Relaxed structures from a DFT study of randomly placed Zn atoms on Al sites in Al (Fm-3m); 12.0 per 100 lattice sites

They can include metastable forms, forms that only their symmetry keeps from distorting, and reference structures, such as a clean host or a free molecule. Many lattices were held, and may come from another functional. Learned potentials proposed many of the starting structures, and made any amorphous part.

A periodic cell (183 Al and 25 Zn atoms), relaxed in PBEsol with the lattice free:
208
Lattice="4.0281 -10.0179 10.0186 3.9858 -7.9916 -11.9825 13.9987 5.9897 0.0189" pbc="T T T"
Al 5.997 -8 -9.97
Zn 7.997 -5.991 -9.975
Al 11.993 -6 -9.984
Al 10.017 -3.994 -9.973
Al 13.96 -3.993 -9.982
Al 17.989 -3.999 -9.961
Al 15.987 -1.997 -9.98
Zn 5.994 -10.006 -7.984
Al 10.001 -10.001 -7.975
Al 4.009 -8.004 -7.979
Al 7.983 -8.002 -7.977
Al 11.994 -8.005 -7.976
Al 6.001 -5.996 -7.994
Al 9.985 -6.002 -7.981
Al 13.986 -6 -7.976
Al 18.01 -5.997 -7.954
Al 7.987 -4.012 -7.994
Zn 11.988 -3.998 -7.983
Al 15.985 -4.003 -7.974
Al 13.969 -2.011 -7.987
Al 15.997 -0.008 -7.961
Zn 5.997 -11.998 -5.973
Al 10.007 -12.005 -5.968
Al 7.973 -10.006 -5.992
Al 11.999 -10.007 -5.964
Zn 5.994 -8.012 -6.002
Al 9.993 -8.005 -5.971
Al 14.002 -8.01 -5.968
Al 18.01 -7.999 -5.952
Al 4.013 -6.005 -5.984
Al 7.977 -6.011 -5.962
Al 11.993 -5.999 -5.981
Al 15.997 -6.007 -5.968
Zn 2.011 -3.999 -5.997
Al 6.001 -4.006 -5.971
Al 9.991 -4.008 -5.982
Al 13.982 -4.005 -5.979
Al 18.024 -4.012 -5.974
Al 8.001 -2.002 -5.98
Al 11.983 -2.003 -5.973
Al 15.992 -2.016 -5.973
Al 13.999 -0.003 -5.976
Al 10.015 -14.011 -3.957
Al 8.004 -11.997 -3.972
Al 12.011 -12.015 -3.951
Al 16.018 -12.023 -3.971
Al 6.005 -10.007 -3.984
Al 9.993 -10.006 -3.967
Al 14.008 -10.011 -3.96
Al 4.018 -8 -3.998
Al 7.979 -8.008 -3.983
Al 11.999 -8.003 -3.971
Al 16.004 -8.008 -3.951
Zn 5.994 -6.016 -3.993
Al 9.999 -5.995 -3.967
Al 14.002 -6.008 -3.965
Al 18.002 -6.009 -3.957
Al 4.009 -4.012 -3.983
Al 7.99 -4.001 -3.95
Al 11.986 -4.003 -3.962
Al 16.004 -4.014 -3.968
Al 6.006 -2.013 -3.963
Al 9.983 -2.002 -3.962
Al 13.993 -2.011 -3.968
Al 8 -0.012 -3.966
Al 11.982 -0.009 -3.975
Al 16 -0.003 -3.981
Al 13.999 1.995 -3.987
Al 18.012 -10.015 -3.95
Al 20.01 -8.009 -3.949
Al 8.017 -14.014 -1.96
Zn 16.013 -14.01 -1.958
Al 6.016 -11.993 -1.974
Al 10.006 -12.011 -1.955
Al 14.032 -12.025 -1.954
Zn 8.005 -10.002 -1.978
Al 12.013 -10.011 -1.963
Zn 20.002 -10.001 -1.955
Al 6.004 -8.01 -1.981
Al 9.996 -8.013 -1.976
Al 14.005 -8.004 -1.956
Al 18.006 -8.011 -1.955
Al 4.023 -6.006 -1.99
Al 7.993 -5.997 -1.991
Al 11.989 -5.997 -1.968
Zn 16.001 -6.019 -1.965
Al 1.997 -4.004 -1.99
Zn 6.009 -4.016 -2
Zn 9.987 -3.969 -1.967
Al 14.009 -4.018 -1.966
Al 17.998 -4.012 -1.958
Al 4 -2.013 -1.99
Zn 8.012 -2.001 -1.979
Al 11.981 -2.014 -1.966
Al 16.014 -2.004 -1.967
Al 6.003 0 -1.995
Zn 9.996 -0.025 -1.986
Al 13.998 -0.012 -1.976
Al 11.993 1.993 -1.981
Al 13.986 3.998 -1.975
Al 10.028 -16.01 -1.937
Al 12.012 -14.018 -1.934
Al 18.002 -12.018 -1.947
Al 22.002 -12.015 -1.942
Al 16.006 -10.019 -1.95
Al 8.017 -16.007 0.032
Zn 10.022 -14.024 0.043
Al 8.017 -12.008 0.025
Al 12.012 -12.019 0.044
Zn 16.008 -12.021 0.037
Al 6.012 -10.002 0.014
Al 10.01 -10.01 0.033
Al 14.013 -10.023 0.045
Al 18.011 -10.024 0.041
Zn 4.007 -7.999 0.013
Al 8.011 -8.013 0.015
Al 12.009 -8.012 0.041
Al 16.007 -8.009 0.045
Al 20.01 -8.025 0.041
Al 6.013 -6 0.005
Al 10.003 -5.998 0.014
Al 14.01 -6.012 0.037
Al 18.002 -6.018 0.036
Al 4.017 -4.004 0.002
Al 8.022 -3.984 -0.017
Al 11.988 -4.001 0.024
Al 16.008 -4.014 0.031
Al 2.001 -2.003 0.008
Al 6.017 -2.015 -0.017
Zn 10.004 -2.004 0.004
Al 14.004 -2.012 0.029
Al 4.004 -0.002 0.015
Al 8.03 -0.026 -0.021
Al 11.981 -0.021 0.01
Al 16.01 -0.012 0.03
Al 6.009 1.999 0.014
Al 9.994 1.999 -0.008
Al 13.992 1.993 0.023
Zn 11.985 3.995 0.017
Al 8.023 -14.017 2.032
Al 6.014 -12.017 2.023
Al 10.02 -12.029 2.035
Al 14.034 -12.022 2.043
Al 8.013 -10.017 2.033
Al 16.009 -10.022 2.04
Al 6.011 -8.006 2.008
Al 10.013 -8.01 2.034
Al 4.014 -6.01 2.006
Al 8.018 -6.003 2.01
Al 12.012 -6.014 2.036
Al 2.011 -4.002 2.009
Al 6.017 -4.004 2.006
Al 10.013 -4.005 2.021
Al 14.008 -4.014 2.037
Al 18.013 -4.01 2.028
Al 4.007 -2.01 2.012
Al 8.02 -2.008 1.998
Al 12.001 -2.013 2.024
Al 16.015 -2.011 2.028
Al 6.009 -0.01 1.995
Al 10.005 -0.014 2.007
Al 14.004 -0.01 2.024
Al 11.997 1.999 2.008
Al 12.022 -10.018 2.055
Al 14.007 -8.023 2.059
Al 18.024 -8.021 2.053
Al 16.007 -6.018 2.052
Al 8.015 -12.028 4.035
Al 6.01 -10.012 4.024
Al 10.017 -10.023 4.046
Zn 14.016 -10.022 4.048
Al 4.017 -8.011 4.023
Al 8.018 -8.014 4.025
Al 16.007 -8.028 4.044
Al 6.017 -6.008 4.012
Al 10.026 -6.021 4.045
Al 18.023 -6.019 4.043
Al 3.999 -4.003 4.015
Al 8.02 -4.011 4.013
Al 16.019 -4.018 4.046
Al 10.014 -2.011 4.023
Al 14.019 -2.016 4.035
Al 12.013 -0.008 4.021
Al 16.015 -0.01 4.035
Al 12.011 -8.02 4.066
Al 14.006 -6.013 4.066
Al 12.022 -4.021 4.053
Al 6.018 -12.019 6.021
Al 8.024 -10.018 6.027
Al 6.009 -8.019 6.023
Zn 10.013 -8.023 6.028
Al 14.017 -8.031 6.044
Al 4.015 -5.999 6.017
Al 8.024 -6.026 6.022
Zn 12.014 -6.019 6.04
Al 16.022 -6.01 6.04
Al 10.021 -4.019 6.026
Zn 14.021 -4.015 6.032
Zn 18.018 -4.019 6.039
Al 12.028 -2.015 6.029
Al 16.025 -2.029 6.036
Al 6.021 -10.02 8.021
Al 4.024 -8.018 8.025
Al 8.031 -8.021 8.023
Al 12.021 -8.015 8.017
Al 10.035 -6.03 8.02
Al 14.016 -6.013 8.022
Al 16.019 -4.02 8.039

A periodic cell (183 Al and 25 Zn atoms), relaxed in PBEsol with the lattice free:
208
Lattice="4.0896 -7.9805 -11.9774 -12.0104 4.0861 -7.9627 7.9812 11.9949 -4.0749" pbc="T T T"
Al -1.936 4.094 -21.99
Al 0.06 6.101 -22.013
Al -5.924 -1.92 -19.955
Al -3.931 0.089 -19.973
Al -1.925 2.085 -19.973
Al -3.95 4.098 -19.983
Al 0.058 4.069 -19.988
Al -1.955 6.1 -20.011
Al 2.063 6.062 -19.998
Al 0.041 8.082 -20.025
Al -5.919 -3.917 -17.959
Al -7.943 -1.922 -17.962
Al -3.921 -1.927 -17.965
Al -5.94 0.088 -17.965
Al -1.923 0.087 -17.978
Zn 2.079 0.073 -17.994
Al 4.051 2.034 -17.999
Al -3.951 2.086 -17.981
Zn 0.08 2.074 -17.969
Al 2.037 4.046 -17.974
Al 6.067 4.043 -18.024
Al -1.937 4.078 -17.987
Al -3.964 6.097 -17.997
Al 0.044 6.069 -17.997
Zn 4.057 6.05 -18.023
Al -1.969 8.088 -18.012
Al 2.049 8.059 -18.025
Al 0.028 10.075 -18.03
Al 0.079 -3.943 -15.979
Al -5.937 -1.919 -15.959
Al -1.915 -1.927 -15.969
Al 2.079 -1.944 -15.988
Al 4.056 0.041 -16.009
Al -7.954 0.089 -15.96
Al -3.937 0.081 -15.973
Al 0.093 0.08 -16.008
Al 6.072 2.035 -16.022
Al -5.963 2.09 -15.971
Al -1.929 2.08 -15.998
Zn 2.044 2.054 -16.009
Al 4.046 4.043 -16.024
Al 8.066 4.032 -16.023
Al -3.964 4.084 -15.987
Zn 0.04 4.06 -16.003
Al 6.041 6.043 -16.04
Al -1.965 6.073 -16
Al 2.044 6.058 -16.014
Al 4.037 8.046 -16.029
Al -3.984 8.092 -16.008
Al 0.035 8.072 -16.009
Al -1.996 10.088 -16.029
Al 2.026 10.054 -16.027
Al -3.925 -3.935 -15.948
Zn 10.067 4.009 -14.061
Al 0.084 -5.958 -13.961
Al 2.076 -3.952 -13.984
Al -1.933 -3.942 -13.968
Zn 4.074 -1.967 -14.003
Al -3.942 -1.93 -13.964
Zn 0.069 -1.941 -13.996
Al 6.062 0.021 -14.02
Al -5.95 0.074 -13.964
Al -1.925 0.061 -13.99
Al 2.061 0.052 -14.001
Al 4.042 2.038 -14.024
Al 8.067 2.026 -14.031
Al -7.965 2.095 -13.973
Al -3.95 2.069 -13.985
Al 0.06 2.067 -14.013
Al 2.034 4.039 -14.027
Al 6.042 4.043 -14.019
Al -5.98 4.085 -13.987
Al -1.958 4.068 -13.998
Al 4.037 6.047 -14.013
Al 8.038 6.034 -14.026
Al -3.98 6.082 -13.994
Al 0.038 6.058 -14.016
Al 6.044 8.032 -14.023
Al -5.994 8.092 -14
Al -1.984 8.079 -14.008
Zn 2.026 8.051 -14.023
Al 4.024 10.039 -14.042
Al -4.007 10.106 -14.026
Al 0.02 10.057 -14.023
Al -2.008 12.073 -14.043
Al 10.033 6.008 -12.069
Al 2.084 -5.988 -11.967
Al 0.065 -3.957 -11.982
Al 4.07 -3.975 -11.995
Al 2.06 -1.961 -12.004
Al 6.059 -1.984 -12.017
Al -1.933 -1.948 -11.98
Al 4.048 0.031 -12.022
Al -7.968 0.078 -11.966
Al -3.954 0.065 -11.968
Al 0.062 0.062 -11.996
Zn 2.036 2.047 -12.012
Al 6.049 2.022 -12.025
Al -9.989 2.077 -11.964
Al -5.964 2.074 -11.969
Al -1.962 2.058 -11.98
Al 0.035 4.038 -11.998
Al 4.023 4.031 -12.025
Al 8.046 4.025 -12.049
Al -7.994 4.089 -11.975
Al -3.974 4.062 -11.979
Zn 6.034 6.041 -12.034
Al -5.993 6.079 -11.99
Al -1.971 6.059 -11.995
Al 2.015 6.053 -12.014
Al 0.031 8.047 -12.005
Al 4.016 8.036 -12.033
Zn 8.022 8.035 -12.046
Al -3.995 8.082 -12.006
Al 2.013 10.038 -12.034
Al -6.012 10.092 -12.018
Al -1.998 10.065 -12.019
Al -4.024 12.076 -12.028
Al -0.008 12.056 -12.036
Al -2.025 14.077 -12.045
Al 8.018 6.029 -10.063
Al 6.027 8.023 -10.051
Al 10.011 8.006 -10.074
Al -0.022 14.056 -10.052
Al 2.049 -3.973 -9.979
Al 0.053 -1.965 -9.979
Al 4.052 -1.972 -9.995
Al 6.04 0.013 -10.011
Al -5.963 0.07 -9.967
Al -1.959 0.059 -9.983
Al 2.039 0.056 -10.01
Zn 0.022 2.047 -10.003
Al 4.025 2.025 -10.025
Al -7.987 2.079 -9.964
Zn -3.971 2.061 -9.979
Al -1.962 4.047 -9.987
Al 1.992 4.019 -10.02
Al 6.033 4.034 -10.045
Al -10.002 4.084 -9.97
Al -5.993 4.06 -9.977
Zn 0.017 6.04 -10.017
Al 4.022 6.032 -10.043
Al -8.013 6.068 -9.987
Al -3.993 6.065 -9.992
Al -1.991 8.05 -10.012
Zn 2.011 8.037 -10.036
Al -6.007 8.076 -9.998
Al 0 10.046 -10.023
Al 4.012 10.026 -10.037
Al -8.017 10.08 -10.001
Al -4.012 10.063 -10.013
Al -2.02 12.057 -10.019
Al 1.997 12.051 -10.045
Al 1.994 6.029 -8.056
Zn 7.993 8.01 -8.067
Zn 6.008 10.008 -8.057
Al 3.997 12.026 -8.059
Al 1.977 14.034 -8.055
Al -1.959 -1.962 -7.974
Al 2.044 -1.97 -7.994
Al 0.031 0.04 -7.997
Zn 4.031 0.022 -8.019
Al -3.972 0.059 -7.975
Al -1.971 2.05 -7.994
Al 2.007 2.033 -8.023
Al 6.023 2.009 -8.031
Al -5.985 2.063 -7.976
Al -3.991 4.043 -7.994
Zn 0.013 4.033 -8.015
Al 4.019 4.026 -8.037
Zn -8.003 4.066 -7.977
Al -1.977 6.043 -8.01
Al 6.023 6.034 -8.037
Al -6.013 6.056 -7.995
Al 0.001 8.031 -8.04
Al 4.013 8.028 -8.047
Al -4 8.061 -7.987
Al -2.026 10.039 -8
Al 1.99 10.022 -8.043
Al -0.027 12.042 -8.018
Zn 6.003 8.019 -6.073
Al 4.012 10.014 -6.06
Al 7.978 9.978 -6.088
Al 5.996 12.001 -6.07
Al 0.022 -1.985 -5.975
Al -1.983 0.031 -5.979
Al 2.032 0.019 -6.005
Zn -3.996 2.042 -5.99
Al 0.023 2.031 -5.998
Al 4.01 2.002 -6.028
Al -6.005 4.047 -5.991
Al -1.996 4.03 -6.009
Al 2.001 4.021 -6.031
Al -0.006 6.029 -6.028
Al 4.005 6.022 -6.041
Al -3.996 6.055 -6.007
Al 1.994 8.018 -6.039
Al 4.001 8.01 -4.057
Al 5.996 10.007 -4.059
Zn 7.983 11.979 -4.088
Al 0.02 0.017 -3.998
Al -2.007 2.029 -4.003
Zn 2.007 2.007 -4.019
Al 0.004 4.019 -4.004
Al 3.996 3.993 -4.031
Al 1.988 6.016 -4.026
Al 0.002 2 -2.005
Al 1.988 3.996 -2.029

A periodic cell (183 Al and 25 Zn atoms), relaxed in PBEsol with the lattice free:
208
Lattice="0.0072 8.0179 11.9802 -0.0054 -12.0169 7.98 15.9934 0.0094 0.0033" pbc="T T T"
Al 8.001 0.001 0.011
Al 11.995 0.005 0.012
Al -0.001 -2.008 1.995
Al 3.993 -1.998 1.998
Zn 8.004 -2 2
Zn 11.985 -1.993 2.008
Al 2 0.002 1.999
Al 6.001 0.002 2
Al 9.993 0.012 2.002
Al 13.994 0.012 2
Al 5.982 -6.011 4
Al 9.993 -5.998 3.99
Zn 14.008 -5.999 3.996
Zn -0.002 -4.013 3.983
Al 3.997 -4.002 3.996
Al 8.001 -3.996 3.975
Al 11.988 -3.996 3.978
Al 1.982 -2.006 4.003
Al 6.004 -1.999 3.987
Al 9.997 -2.007 3.967
Al 14.005 -1.998 3.995
Al 0 0.006 4.001
Al 3.995 0.005 3.999
Al 8 0.003 3.991
Al 12.001 0.003 3.989
Al 2.006 2.01 3.992
Al 5.989 2.016 3.995
Al 9.998 2.011 3.999
Al 14.008 2.017 4
Al 1.983 -7.999 5.987
Al 5.977 -8.01 5.988
Al 9.991 -8.001 5.996
Al 14.021 -7.984 5.986
Al 3.994 -6.013 5.992
Al 7.993 -5.995 5.996
Al 12.004 -5.995 5.978
Zn 15.985 -5.991 5.973
Al 1.971 -4.013 5.976
Al 6.004 -4.001 5.996
Al 9.992 -3.997 5.991
Al 14.023 -4.012 5.956
Zn 0.002 -2.006 5.98
Al 3.997 -2.005 5.987
Al 8 -1.998 5.991
Al 11.998 -1.999 5.988
Al 1.993 0.003 5.999
Al 5.994 0.007 5.991
Al 10.006 0.003 5.989
Al 14 0.007 5.997
Al 0.014 2.009 5.995
Al 3.989 2.013 6.01
Al 7.997 2.013 5.984
Al 12.007 2.005 5.998
Al 2.016 4.012 6.009
Al 14.009 4.015 5.99
Al 1.991 -10.001 7.979
Al 5.989 -10.004 7.987
Al 9.99 -10.003 7.984
Al 14.001 -9.993 7.978
Zn 0.014 -8.001 7.978
Al 3.998 -8.007 7.997
Al 7.979 -7.999 7.999
Al 11.994 -7.993 7.981
Al 1.981 -6.021 7.977
Al 6.006 -6.003 8.007
Al 9.988 -5.992 7.992
Al 14.014 -6.003 7.981
Al -0.002 -4.003 7.972
Al 3.988 -4.006 7.986
Zn 8.004 -3.989 7.979
Al 12.009 -4.007 7.975
Al 1.995 -2.006 7.984
Al 5.996 -2.001 7.989
Al 10.002 -1.993 7.982
Al 13.997 -1.994 7.967
Al 0.009 0.006 7.983
Al 3.992 0 7.993
Al 7.992 0.011 7.985
Zn 11.997 0.008 7.986
Zn 2 2.011 7.983
Al 5.995 2.016 7.991
Al 10.003 2.004 7.987
Al 14 2.007 7.999
Al 0.007 3.995 7.995
Zn 4.003 4.014 7.98
Al 8.006 4.013 7.988
Al 12.002 4.018 7.99
Al 0.003 -9.998 9.971
Al 3.997 -10.004 9.978
Al 7.986 -10.002 9.982
Al 11.99 -10.003 9.981
Zn 2.002 -8.008 9.97
Zn 5.991 -7.997 9.98
Al 9.992 -7.994 9.978
Al 13.998 -7.992 9.973
Al 0.026 -6.019 9.98
Al 3.979 -6.014 9.987
Zn 7.993 -5.994 9.969
Zn 11.994 -6.002 9.97
Al 2.007 -4 9.987
Al 6.008 -4.002 9.972
Al 9.992 -4.001 9.972
Al 13.989 -4.004 9.979
Zn 3.998 -1.997 9.979
Al 8.007 -2 9.977
Al 11.998 -1.99 9.976
Al 15.979 -1.998 9.988
Al 1.995 0.015 9.971
Al 5.992 0.002 9.984
Al 10.002 0.003 9.984
Al 13.996 0.007 9.982
Zn 0.015 1.997 9.973
Al 3.992 2.017 9.965
Al 7.995 2.009 9.992
Al 11.994 2.009 9.989
Al 2.004 3.988 9.966
Al 5.998 4.015 9.986
Al 9.999 4.013 9.993
Al 14.006 4.014 9.995
Al 0.006 6.02 9.986
Al 4.001 6.009 9.98
Al 8.006 6.018 9.992
Al 12 6.02 9.99
Al 0.027 -8.001 11.971
Al 3.986 -7.999 11.968
Al 7.983 -7.996 11.961
Al 11.996 -7.997 11.975
Zn 1.996 -6.003 11.977
Al 6.009 -6.004 11.956
Al 9.996 -5.998 11.967
Al 13.987 -5.997 11.97
Al 4.002 -3.998 11.97
Al 8.008 -4.001 11.969
Al 11.99 -3.993 11.966
Al 15.987 -3.996 11.979
Al 2.005 -1.987 11.975
Al 5.992 -1.999 11.972
Zn 9.993 -1.998 11.968
Zn 13.99 -1.997 11.977
Al 3.992 0.006 11.972
Al 8.003 0.001 11.98
Al 11.995 -0.002 11.982
Al 15.987 0.017 11.979
Al 1.989 2.001 11.984
Al 5.997 2.006 11.978
Al 10.001 2.017 11.994
Al 13.999 2.018 11.976
Al 0.004 4.001 11.969
Al 4 4.005 11.981
Al 8.005 4.019 12.003
Al 11.993 4.022 12.006
Al 2.005 6.014 11.965
Al 6.01 6.018 11.993
Al 10.003 6.011 12.016
Al 13.989 6.02 11.999
Al 5.985 -8.001 13.973
Al 9.992 -7.999 13.97
Al 0.006 -6.007 13.966
Al 3.999 -6 13.962
Al 7.999 -6.001 13.971
Al 11.994 -5.99 13.977
Al 1.999 -4.003 13.962
Al 6 -3.998 13.968
Al 10 -3.991 13.972
Al 13.993 -3.987 13.976
Al 3.994 -1.98 13.982
Al 8.002 -1.993 13.966
Al 11.996 -1.998 13.97
Al 15.992 -1.977 13.968
Zn 1.996 0.008 13.977
Al 5.995 0.01 13.983
Al 10 -0.001 13.973
Al 13.992 0.016 13.979
Al 3.988 1.995 13.983
Al 7.999 2.013 13.98
Al 12.004 2.015 13.984
Al 15.99 2.021 13.991
Al 1.998 4.015 13.979
Al 6 4.015 13.979
Zn 9.999 4.014 13.981
Al 14 4.017 13.997
Al 2.006 -5.998 15.975
Al 5.995 -6.003 15.965
Al 9.999 -5.991 15.971
Al 13.996 -5.993 15.97
Al 0.012 -3.995 15.972
Al 3.996 -3.995 15.972
Al 7.993 -3.994 15.972
Zn 11.992 -3.996 15.97
Al 2 -1.98 15.963
Al 5.995 -1.987 15.971
Al 10.006 -1.996 15.975
Al 13.994 -1.992 15.974
Zn 3.978 0.011 15.969
Al 8.001 0.01 15.98
Al 12.011 0.02 15.977
Al 15.993 0.027 15.972
Al 1.995 2.001 15.972
Zn 1.999 -3.987 17.957
Al 6 -3.995 17.968
Al 10.005 -3.997 17.97
Al 13.986 -3.993 17.964
Al 0.011 -1.995 17.967
Al 3.988 -1.987 17.96
Al 7.998 -1.991 17.974
Al 12.005 -1.99 17.964
Al 0.003 -4 19.954
Al 3.992 -3.992 19.951
